DFT results

We ran DFT (PBEsol) on tantalum niobium germanide (TaNbGe) [Fmmm] and found that its formation energy is -0.39 eV per atom.

We ran HSE06 hybrid DFT on AlInPSb [Pmm2] (-2% biaxial strain in the (001) plane) and found that its calculated smallest direct gap is 0.849 eV.

We ran HSE06 hybrid DFT on barium zirconium selenide (BaZrSe3) [Cmmm] and found that its volume is 28.9 Å³ per atom.

When Pt2S2SeTe [P3m1] is calculated with DFT-LDA (remark: doubtful: it relaxed to a cell whose proportions differ from the given one's by over 8%), the density of states within about 0.2 eV of the Fermi level is 0.295 states/eV per atom.